crystal & case & functional & remark & relative energy with respect to the wurtzite film [meV per formula unit] \\
\hline
layered hexagonal (held flat) AlN with Y on 33.3% of the cation sites & clamped to the wurtzite phase's (0001) plane at +3% biaxial strain, one quasi-random Al32Y16N48 cell & DFT (LDA) & not checked against measurements & 158.8 \\